DFT results

With r2SCAN molecular dynamics, we obtain for the recoil ejection of Mo from the surface of initially bare Mo(110), then modified (added H: 14.3 per nm²) (kick along the outward normal to the Mo atom, which has 10 Mo-Mo and 3 Mo-H bonds to the surface and lies 1.08 Å below the highest atom, 0.84 nm² cell at 0 K) (remark: not checked against measurements) an outward E_kin of Mo after escape (estimate for 8.582 eV recoil) of 0.26 eV and an outward E_kin of Mo after escape (estimate for 11.32 eV recoil) of 3.15 eV.